{"formula": "dissociation of adsorbed Si₃H₈ into adsorbed SiH₃SiH₂SiH₂ and H on CH₂CHCH₂-precovered Co/Si-terminated CoSi(100) (3.4 CH₂CHCH₂/nm²)", "case": "surface cell area 1.17 nm²", "xc": "optB88-vdW//rev-vdW-DF2", "remark": "not checked against measurements; the layer rearranges into a higher form than its reference, and a lower one may exist; it may split as it lands", "reaction energy (each species adsorbed separately) [eV]": 0.28}
{"formula": "reaction Rh(hfac)(CO)2(g) + 3/8 Al(CH3)3(g) → Rh(s) + 3/8 Al(hfac)(CH3)2(g) + 1/2 Hhfac(g) + 3/8 CH2CF2(g) + 9/4 CO(g)", "case": "Hhfac: hexafluoroacetylacetone (enol), hfac: hexafluoroacetylacetonate", "xc": "RPBE//rev-vdW-DF2", "remark": "this method missed its lab check, putting depositions too far uphill", "electronic reaction energy [eV]": 1.11, "reaction free energy with each gas at 1 bar (200 °C) [eV]": -0.51, "reaction free energy with each gas at 1 bar (300 °C) [eV]": -0.82, "reaction free energy with each gas at 1 bar (400 °C) [eV]": -1.12}
{"formula": "IrO₃/Ir(100) adsorption system", "xc": "optB88-vdW//rev-vdW-DF2", "remark": "the same calculation in rev-vdW-DF2 missed its lab check on binding energies; some starts fell apart, so it may be short-lived", "harmonic free energy of adsorption at 10 Pa (200 °C) [eV]": -2.43, "harmonic free energy of adsorption at 10 Pa (300 °C) [eV]": -2.13, "harmonic free energy of adsorption at 10 Pa (400 °C) [eV]": -1.84}
{"formula": "amorphous In-Ga-Zn oxide (In:Ga:Zn = 1:3:2)", "case": "O atom (bonded to 2 Ga and 1 Zn; to 1 In, 2 Ga and 1 Zn without the defect; 3.48 Å from the defect) at an O vacancy (charge 0; the missing O was bonded to 2 In, 1 Ga and 1 Zn; nearest metals In at 1.8 Å, Zn at 1.9 Å, In at 2.3 Å, Zn at 3.2 Å and Ga at 3.2 Å)", "xc": "DFT (r2SCAN)", "remark": "such values missed their lab check; a learned potential made the glass; includes a lasting rearrangement of the glass", "quadrupole coupling C_Q of ¹⁷O [MHz]": 4.03, "field-gradient asymmetry η": 0.64}